First-principles data

Hf4Si3AsTe4 [Pmm2]; DFT-r2SCAN; phonon-limited resistivity at 300 K along the best direction in r2SCAN 11.99 μΩ cm
niggliite (SnPt); DFT-r2SCAN; phonon-limited resistivity at 300 K along the best direction in r2SCAN 6.17 μΩ cm; ratio of the highest to the lowest resistivity by direction in r2SCAN 2.28; phonon-limited resistivity at 77 K by Ziman's formula in r2SCAN 1.56 μΩ cm; rise of the phonon-limited resistivity with temperature at 300 K in r2SCAN 0.345 % per K; Drude lifetime of the electrons at 300 K in r2SCAN 11.7 fs; plasma energy in r2SCAN 7.44 eV